When the reaction Ge2H6(g) → Ge2H5* + H* (dissociative adsorption) at two top atoms that surface each other across a trough (bare Si and bare Si) on otherwise H-passivated Si(110) surface (surface supercell of 1.25 nm²) is calculated with transition-state theory on r2SCAN+rVV10 (remark: this method missed its lab check on barriers; a barrierless path may exist), the log10 k_ads→TS (k in s⁻¹) at 800 °C is 12.1.